threefold-coordinated Si atom (Si_3≡Si•) near the interface of HfO2/SiO2 on Si(001), 0.4 Å into the Si from interface 1, the upper (001) face of Si against SiO2, total charge +1, reaction: Si-H + H on an anion → bare Si + H2 by HISS (remark: one path at one site in one model; the reactants have a lower arrangement; the same calculation in HSE06 missed its lab check) => energy of the initial state relative to the neutral dangling bond alone, H2 in the gas and a hole at the valence edge of Si -0.60 eV
silicon dangling bond back-bonded to three silicon atoms near the interface of HfO2 with Si(001), 0.6 Å into the Si from interface 1, the upper (001) face of Si against HfO2, total charge +1, reaction: Si-H + H in a bond of the channel → bare Si + H2 by r²SCAN (remark: one path at one site in one model; the same calculation in HSE06 missed its lab check) => energy of the initial state relative to the neutral dangling bond alone, H2 in the gas and a hole at the valence edge of Si -0.29 eV, energy of the transition state relative to the neutral dangling bond alone, H2 in the gas and a hole at the valence edge of Si 2.08 eV, energy of the final state relative to the neutral dangling bond alone, H2 in the gas and a hole at the valence edge of Si 0.33 eV
a Si dangling bond (backed by three Si) near the interface of SiO2 on Si(001) (model 3), 0.8 Å into the Si from interface 2, total charge +1, reaction: Si-H + H in a bond of the channel → bare Si + H2 by HSE (remark: one path at one site in one model; the H2 is bound to the site; the reactants have a lower arrangement; this method missed its lab check) => energy of the initial state relative to the neutral dangling bond alone, H2 in the gas and a hole at the valence edge of Si -0.34 eV